Calculated properties

| Compound | Space group | Functional | Result |
|---|---|---|---|
| cesium copper fluoride (CsCuF6) | R-3 | DFT-HSE06 | calculated bandgap 2.84 eV |
| BaIn2Te4 | Cccm | DFT-HSE06 | calculated bandgap 1.73 eV |
| potassium thallium carbide (KTlC4) | Cmmm | r²SCAN+rVV10 | lowest zone-centre optical mode frequency 28 cm^-1; maximum zone-center phonon frequency without the nonanalytic correction 1524 cm^-1 |
| Cu3Se2S | Amm2 | phonons alone in PBEsol, at 300 K | electron mean free path λ (300 K) 8.6 nm |